compound	system	method	remark	mean O K-edge XAS centroid shift for the 8 sites bonded to 1 In and 1 Ga, relative to the same atom in the defect-free structure [eV]	shift of the centroid of the O K-edge absorption (relative to the same atom without the defect, mean over the 8 sites where it's bonded to 1 In, 1 Ga and 1 Zn) [eV]	mean O K-edge XAS centroid shift for the 4 sites bonded to 1 In and 1 Zn, relative to the same atom in the defect-free structure [eV]	mean O K-edge XAS centroid shift for the 11 sites bonded to 1 In and 2 Zn, relative to the same atom in the defect-free structure [eV]
amorphous InGaZnO4	hydroxyl's O at interstitial H (charge +1)	r2SCAN with half a core hole	such values missed their lab check; a learned potential made the glass; some sites aren't minima in HSE06; some sites include a lasting rearrangement of the glass	1.41	1.17	1.13	1.39